A Ga atom (bonded to 4 O at 1.82 to 1.89 Å) (the 3rd highest in coupling of 3 such) in amorphous InGaZnO4 (cooled at 270 K/ps) (defect-free, quenched sample 6) was studied in r2SCAN with semicore states (remark: such values missed their lab check; a learned potential made the glass), where its ⁷¹Ga NMR quadrupolar coupling parameter C_Q equals 11.9 MHz.